Within HSE06+D3(BJ), Sc2HfN2 in R-3m, #166 is found to have a mean density of states in a window of roughly ±0.2 eV centred on EF of 0.409 states/eV per atom, a C11 of 374.1 GPa, a C12 of 86.16 GPa, a C13 of 62.22 GPa, a C33 of 325.9 GPa and a C44 of -27.57 GPa.

IrPt4Al5 in P4/m, #83 was studied in PET-MAD-S 1.6 (machine-learned potential), where its average volume per atom equals 14.3 Å^3/atom.

Within WC, lithium stannate in Cmmm, #65 is found to have an average volume per atom of 10.8 Å^3/atom.

PtSeO4 in I-4 was studied in TM, where its electron effective mass equals 0.69 m0.